MoCl5 adsorbed on a full inhibitor layer of benzenethiol (bound by PhSH → C6H5S* + ½ H2; 2.0 per nm²) on clean Mo(110) surface (1.54 nm² cell) was studied in r2SCAN+rVV10, where its height of the precursor's Mo above the undisturbed layer's top heavy atom equals 2.8 Å and its net Bader charge of the adsorbed molecule equals -0.81 e.